MoW3S4Se4 [P1, triclinic]; r2SCAN+rVV10; energy of mixing from MoSSe and WSSe in the Cm structure: -1.71 meV/atom